DFT results

We ran transition-state theory with Eckart tunneling on ωB97M-V//ωB97X-D3(BJ) on the abstraction reaction TiCl4 + CH3 → TiCl3 + CH3Cl in the gas phase (remark: not checked against measurements) and found that its log10(k_∞/cm³ molecule⁻¹ s⁻¹) at 100 °C is -17.7, its log10(k_∞/cm³ molecule⁻¹ s⁻¹) at 200 °C is -16.4, its log10(k_∞/cm³ molecule⁻¹ s⁻¹) at 300 °C is -15.5 and its log10(k_∞/cm³ molecule⁻¹ s⁻¹) at 400 °C is -14.9.